Calculations on a heterobilayer of SnSSe over ZrS2, stacked AbC BaC, with atomic planes Se, Sn, S from the bottom up in the upper layer (site order bottom to top, uppercase = anion, coherently strained layers) with HSE06-D3(BJ) on r2SCAN+rVV10 geometries (remark: not checked against measurements) yield an electrostatic potential step (vacuum above minus below) of -319.4 mV. With optB88-vdW//rev-vdW-DF2, we obtain for the elementary step CH3OH* → CH2OH* + H* on the Ru(10-15) surface precovered by 1.2 chd nm⁻² (1.69 nm² cell, chd: 1,3-cyclohexadiene) (remark: the same calculation in rev-vdW-DF2 missed its lab check on clean surfaces' barriers; any barrier to entering the layer is left out) an energy of the transition state relative to the gas-phase reactant of -0.18 eV. Calculations on CH3CCH2* → CH3CCH* + H* on the Al-terminated NiAl(100) surface with harmonic transition-state theory on optB88-vdW//rev-vdW-DF2 (remark: the same calculation in rev-vdW-DF2 missed its lab check on barriers) yield a log10 of the forward rate constant in s⁻¹ (200 °C) of 8.8, a log10 of the forward rate constant in s⁻¹ (300 °C) of 9.5, a log10 of the forward rate constant in s⁻¹ (400 °C) of 10.0 and a log10 of the backward rate constant in s⁻¹ (300 °C, per site at unit coverages) of 4.9. Calculations on the band of the C-C stretch of CH3 bonded to C (mixed with the torsion of OH bonded to Si; the lower in wavenumber of 2 such; one mode per cell) at the reacting site after the step O-HfCl3* + tBuOH → O-HfCl2(OtBu)* + HCl (earlier: HfCl4 binds at O-H and loses Cl as HCl) on α-cristobalite SiO2(101) with 4.9 single silanols per nm² (1.6 nm² cell) with rev-vdW-DF2 (remark: not checked against measurements; the product may have lower forms) yield an infrared intensity (per cell, field normal to the surface) of 0.4 km/mol. Calculations on subsurface interstitial H under the Si-terminated C49-TiSi2(021) surface (axes a < c < b, the most weakly bound atom of an adsorbed layer of 9.8 H atoms/nm² (8 per cell), with the others left on the surface, most stable site 2.37 to 4.73 Å deep) with RPBE on rescaled rev-vdW-DF2 geometries (remark: the same calculation in rev-vdW-DF2 missed its lab check on pure metals; the real surface would probably be partly covered by its own adatoms; metastable, as a structure with another adatom moved lies lower) yield an energy relative to H on the surface of 1.20 eV. With ωB97M-V//ωB97X-D3(BJ), we obtain for the gas-phase dissociation SbH(iPr)2⁺ → SbH(iPr)⁺ (rearranged) + iPr (remark: not checked against measurements) a dissociation energy at 0 K of 1.99 eV. Calculations on vacant O site near the junction of SiO2 with the (001) surface of Ge (0.7 Å into the amorphous SiO2 from interface 2, at a site bonded to 1 Ge + 1 Si, Fermi level at the VBM of Ge, against O2 molecules) with HISS (remark: one site in one model; not checked against measurements) yield a formation energy (charge +2) of 6.14 eV, a formation energy (charge +1) of 5.92 eV and a formation energy (charge 0) of 4.39 eV. Calculations on Al/Ir-terminated IrAl(110) with P at the transition state for inward diffusion (2.0 P nm⁻², linking the most stable surface site with the most stable site at a depth of 2.15–4.3 Å) with rev-vdW-DF2 (remark: a whole plane shifted sideways, so it may depend on the slab's size; the saddle leads to a state with a displaced host atom) yield a largest displacement of a host atom of 1.35 Å and a strain energy of the host lattice of 6.07 eV. With ωB97X-D3(BJ), we obtain for the gas-phase ligand exchange Rh(Me-amd)(CO)2 + BH3 → RhH(CO)2 + BH2N(C(CH3)(NCH3))(CH3) (Me-amd: N,N'-dimethylacetamidinate) a reaction entropy at 298 K and 1 bar of 41.8 J/(mol K). With HSE, we obtain for substitutional Tc on the Zn site in wurtzite zinc monoxide (total spin moment of 3 μB in the +2 charge state and 4 μB in the +1 charge state, with a metastable structure in the +2 charge state) (remark: such values missed their lab check) a relaxation energy (charge +2, from the geometry of charge +1) of 1.15 eV, a Huang Rhys factor (charge +2, from the geometry of charge +1) of 29, an effective phonon energy (charge +2, along the +2/+1 configuration coordinate) of 36 meV, an effective phonon energy (charge +1, along the +2/+1 configuration coordinate) of 33 meV and an emission width at 0 K (hole capture at charge +1) of 0.47 eV. With HSE06//r2SCAN+rVV10, we obtain for Br-adsorbed Si(111) (θ = 7.8 Br/nm², clean starting surface: 2×2 with adatoms and rest atoms) (simulation cell with a 1.53 nm² cross-section parallel to the surface) (remark: a rebuilt layer, which a real surface needn't reach; r2SCAN+rVV10 missed its lab check on level shifts) a highest occupied level of the slab's upper half (relative to vacuum) of -6.00 eV and a lowest unoccupied level of the slab's upper half (relative to vacuum) of -4.38 eV. Calculations on a Ga atom (bonded to 4 O; 3.13 Å from the defect) at an O vacancy holding two H (charge 0; as two H on metals; the missing O was bonded to 3 In and 1 Ga; nearest metals Ga at 1.9 Å, In at 2.3 Å, In at 2.4 Å, In at 2.8 Å and Zn at 3.3 Å) in low-density non-crystalline InGaZnO4 (mass density 5.53 g/cm³) with r²SCAN (remark: such values missed their lab check; a learned potential made the glass; includes a lasting rearrangement of the glass) yield a quadrupole coupling C_Q of ⁷¹Ga of -14.2 MHz and a field-gradient asymmetry η of 0.72. Calculations on Y-doped layered hexagonal AlN (33.3% of cation sites, layers held flat) (lattice-matched in plane to wurtzite (0001), biaxially strained by +2%, one SQS supercell (Al32Y16N48)) with HSE06 on r2SCAN+rVV10 geometries (remark: this method missed its lab check) yield a calculated band gap (counting any defect levels) of 2.5 eV. With PBEsol on HSE06 geometries, we obtain for substitutional Au on the Si site in 4H-carborundum (4H polytype, charge -1, spin 1, on the hexagonal site of Si, about Cs symmetry, nucleus: C with 3 Si at 1.83 to 1.84 Å and 1 Au at 2.14 Å, 2.14 Å from the atom with the most spin, mean of 2 alike) (remark: the ground state is unsure) an isotropic ¹³C hyperfine coupling a of 13.4 MHz, an axial ¹³C hyperfine coupling b (A∥ = a + 2b) of 12.6 MHz and a net spin on the atom (in its Voronoi cell) of 0.297 electrons. Calculations on the reaction Co(acac)3* → Co(CH3C(O)CHC(CH2)O)(acac)2* + H* on Si-terminated CoSi2(111) precovered with 6.1 H per nm² (1.49 nm² cell, acac: acetylacetonate) with RPBE//rev-vdW-DF2 (remark: the reactant is unbound in this method, so this means little) yield an activation barrier from the adsorbed reactant of 0.79 eV. With ωB97M-V/SMD//B3LYP-D4, we obtain for the intermediate in the aqueous cleavage of the Si-N bond of Si(OSi(OH)3)(OH)2-NHSiH3 (a cluster model of nitride with silica on it) by HF2⁻ with NH4⁺ (3 further explicit waters, etchant at 1 mol/L, its parts already together, associative path; at this point: adduct) a Si-N Wiberg bond order (bond to the leaving group) of 0.39, an intrinsic atomic orbital charge on the central Si of 1.90 e, an intrinsic atomic orbital charge on the leaving N of -0.93 e and a Si-F Wiberg bond order (new bond) of 0.49. With LC-ωPBE, we obtain for a threefold-coordinated Ge atom bonded to three Si atoms near the interface of strain-relaxed Si0.75Ge0.25(001) with SiO2 (0.5 Å into the Si0.75Ge0.25 from interface 2, total charge 0, reaction: Ge• + H2O → Ge-OH + H) (remark: one path at one site in one model; the released atom ends up bonded, not free; an end point may not be fully relaxed; not checked against measurements) a reverse barrier of 0.91 eV. Calculations on the reaction B2H6 → H* + B2H5* (dissociative adsorption) on Pt(111) surface, no adsorbates or surface termination groups (cell cross-section 1.07 nm² parallel to the surface) with rev-vdW-DF2//r2SCAN+rVV10 (remark: not checked against measurements; its electronic state is in doubt; other bonds change too) yield a reaction energy (from the separated reactants to the product) of -1.76 eV. With PBEsol on r2SCAN geometries, we obtain for substitutional Hf on the W site in cubic tungsten mononitride (space group Pm-3m) (remark: not checked against measurements) a solution energy (against bulk Hf and bulk W) of -0.90 eV. With LC-ωPBE-D3(BJ)/SMD//B3LYP-D4, we obtain for neutral Si–O bond hydrolysis in Si(GeH3)3–OH (SiGe cluster model) in water (+3 explicit H2O, pure H2O, associative) (remark: this method missed its lab check; in ωB97M-V/SMD it lies below a neighboring minimum, so is no barrier from that side) a Gibbs energy of the second transition state relative to the separated reactants (Si-O breaks and H transfer, 25 °C) of 86.7 kJ/mol. With ωB97M-V/SMD//B3LYP-D4, we obtain for the second transition state in the aqueous cleavage of the Si-O bond of Si(OSiH3)2(OH)-OH (a cluster model of SiO2) by H3PO4 with H3O⁺ (3 further explicit waters, etchant at 1 mol/L, its parts already together, associative path; at this point: Si-O breaks) a Si-O Wiberg bond order (bond to the leaving group) of 0.25, an intrinsic atomic orbital charge on the central Si of 1.90 e and an intrinsic atomic orbital charge on the leaving O of -0.73 e. With HSE, we obtain for a pair made of substitutional Lu on the Hf site and substitutional Lu on the Hf site in m-hafnium(IV) oxide (charge -1, spin 1/2, about C1 symmetry, nucleus: Hf with 7 O at 2.05 to 2.21 Å, 2.1 Å from the atom with the most spin) (remark: this charge is never the stable one; the isotropic part lacks core polarization) an isotropic ¹⁷⁷Hf hyperfine coupling a of -21.2 MHz and an axial ¹⁷⁷Hf hyperfine coupling b (A∥ = a + 2b) of -0.81 MHz. With r2SCAN+rVV10, we obtain for the short-circuited TiB2(0001)/Pca2_1-HfO2(001)/TiB2(0001) heterostructure with each electrode terminated by its Ti plane (8-cation-layer film, TiB2 (AlB2 structure) strained to the film lattice, abrupt monodomain model, polarization referenced to the cubic fluorite phase and pointing from the first layer to the last) (remark: not checked against measurements) an out-of-plane polar cation-anion offset in cation plane 2 of 0.26 Å, an out-of-plane polar cation-anion offset in cation plane 3 of 0.27 Å, an out-of-plane polar cation-anion offset in cation plane 4 of 0.27 Å, an out-of-plane polar cation-anion offset in cation plane 5 of 0.27 Å, an out-of-plane polar cation-anion offset in cation plane 6 of 0.27 Å and an out-of-plane polar cation-anion offset in cation plane 7 of 0.26 Å. With HSE, we obtain for a pair made of substitutional C on the O site and substitutional Zn on the Al site in α-aluminum(III) oxide (space group R-3c) (charge 0, spin 1/2, about C1 symmetry, nucleus: Zn with 4 O at 1.93 to 2.11 Å, part of the defect, 2.46 Å from the atom with the most spin) (remark: this charge is never the stable one; the isotropic part lacks core polarization) a principal ⁶⁷Zn hyperfine value (smallest in size) of -3.64 MHz, a principal ⁶⁷Zn hyperfine value (middle in size) of -4.85 MHz and a principal ⁶⁷Zn hyperfine value (largest in size) of 6.25 MHz. Calculations on O penetration into Pd(111) (9 O adatoms per cell (15.1 per nm²), the least tightly bound one going from its lowest-energy adsorbed state to its lowest-energy absorbed state up to 2.15 Å deep, the rest staying on the surface) with BEEF-vdW on rescaled rev-vdW-DF2 geometries (remark: not checked against measurements; metastable, as a structure with a displaced host atom lies over 1 eV lower; the highest saddle may be that of a move along the surface; the saddle leads to a state with a displaced host atom; not the effective barrier, as the route passes a lower minimum that would trap the atom) yield an energy of the saddle point relative to the starting site (without zero-point energy) of 0.53 eV. With rev-vdW-DF2, we obtain for the reaction Ni(dmap)2* → Ni(dmap)* + dmap* on Ni/Si-terminated NiSi(111) precovered with 3.9 CH3 per nm² (1.54 nm² cell, dmap: 1-dimethylamino-2-propoxide) (remark: this method missed its lab check on clean surfaces' barriers; a bond is so stretched that an adsorbate may be little more than its pieces; the barrier may be far too high, as the path may not begin at the reactant's lowest pose; the saddle has no imaginary mode on a rigid slab; the layer rearranges into a higher form than its reference, and a lower one may exist; DFT didn't follow the whole path) an activation barrier from the adsorbed reactant of 2.15 eV. Calculations on an O atom (bonded to C, and to Zr of the surface; O-C 1.27 Å, O-surface Zr 2.22 Å) of intact adsorbed dicobalt hexacarbonyl tert-butylacetylene on bare monoclinic-phase ZrO2 (-111) substrate (adsorbed at an areal density of 0.75/nm²) with HSE06 ΔSCF on r2SCAN+rVV10 geometries (remark: not checked against measurements; at best metastable, as a reacted form is lower) yield a core-level O 1s binding-energy shift (relative to O bonded to C in gaseous CCTBA) of -3.30 eV. With PBE0-D3(BJ)//ωB97X-D3(BJ), we obtain for the gas-phase abstraction Al(CH3)2Cl + CF3 → Al(CH2)(CH3)Cl + CHF3 a reaction enthalpy at 298 K of -22.8 kJ/mol. Calculations on decomposition of adsorbed CHOH to adsorbed CH and adsorbed OH on Al/Ru-terminated RuAl(110) with rev-vdW-DF2 yield a C-O distance in the transition state (breaking bond) of 1.76 Å, a magnitude of the transition state's imaginary frequency (rigid slab) of 291 cm-1, a net Bader charge on the adsorbate in the transition state of -0.86 e and a zero-point correction to the forward barrier of -0.04 eV. With r2SCAN+rVV10//rev-vdW-DF2, we obtain for H loss from Si2H6* to give SiH3SiH2* and H* on the Si-terminated (10-12) facet of NbSi2 already carrying 13.7 Si adatoms per nm² (1.53 nm² of surface per periodic cell) (remark: the same calculation in rev-vdW-DF2 missed its lab check on clean surfaces' barriers; the layer has a lower arrangement that the search missed) an activation barrier from the adsorbed reactant of 0.56 eV, a reverse activation barrier from the separately adsorbed products of 1.68 eV and an energy of the transition state relative to the gas-phase reactant of 0.14 eV. With harmonic transition-state theory on rev-vdW-DF2, we obtain for the reaction Rh(EtCp)(chd)* → Rh(cyclo[CH2CHCHCHCHCH])(EtCp)* + H* on Rh(111) precovered with 7.6 O per nm² (1.57 nm² cell, chd: 1,3-cyclohexadiene) (remark: this method missed its lab check on clean surfaces' barriers; the layer has a lower arrangement that the search missed; counts from the reactant's rearranged layer; the top may be too high, as its layer is in a higher form than the reactant's; the search may have missed a lower arrangement of the layer; any barrier to entering the layer is left out; may be too fast, as any rise to the separated fragments isn't counted) a log10 of the reaction probability per collision from the gas (300 °C, if the layer doesn't block it) of 0.0. Calculations on gaseous TiF4(NHMe2) (name: (dimethylamine)tetrafluorotitanium) with binary-encounter-Bethe (BEB) theory on G0W0 levels//ωB97X-D3(BJ) (remark: not checked against measurements) yield an electron-impact ionization rate coefficient (Maxwellian electrons, kT = 2 eV) of 8.8e-17 m³/s, an electron-impact ionization rate coefficient (Maxwellian electrons, kT = 3 eV) of 1.2e-15 m³/s, an electron-impact ionization rate coefficient (Maxwellian electrons, kT = 5 eV) of 1.1e-14 m³/s and an electron-impact ionization rate coefficient (Maxwellian electrons, kT = 10 eV) of 7.9e-14 m³/s.